First-principles data

| formula | symmetry | case | method | remark | result | experimental value |
|---|---|---|---|---|---|---|
| NaVO3 | R3c | (10-14) surface | r²SCAN+rVV10 | may be polar | surface formation energy 1.93 J m-2 | - |
| rhombohedral Co₂Sn₃Te₃ | R3̄, No. 148 | - | r2SCAN meta-GGA | - | density ρ 7.41 g/cc; energy above the convex hull of competing phases 28 meV per atom; energy of cohesion 3.44 eV/atom | CoSn1.5Te1.5 (alloy, trigonal, R-3): density = 7.5 g/cm³ (calculated from X-ray cell) |
| tetragonal CrNbO₄ | I4₁md, No. 109 | - | r²SCAN+U | - | ΔE_f -2.75 eV/atom | - |
| MnCo3 | Cmmm | - | phonons alone in PBEsol, with the spins held in order, at 300 K | - | electron mean free path due to electron-phonon scattering at room temperature 11.1 nm; resistivity due to electron-phonon scattering at room temperature 19.18 micro-ohm cm | - |
| CuCdAuSiTe4 | Pc | - | phonons at Γ and the response to a field (r²SCAN+rVV10) | - | static permittivity entered in the AMSET transport calculation 13.6; effective polar-optical-phonon (POP) energy 14 meV | - |
| tetragonal SmOs₄B₄ | P4₂/n, No. 86 | - | r2SCAN meta-GGA | - | intrinsic resistivity at 300 K 223.7 micro-ohm cm | - |
| orthorhombic La₅Pb₂Ge₂ | Cmce, No. 64 | - | r2SCAN meta-GGA | - | density ρ 7.27 g/cc; energy above the convex hull of competing phases 36 meV per atom; energy of cohesion 4.54 eV/atom; total density of states (TDOS) at E_F 0.42 per eV per atom | - |
| monoclinic IrSi₃As₃ | P2₁, No. 4 | - | r2SCAN meta-GGA | - | ΔE_f -0.30 eV/atom | - |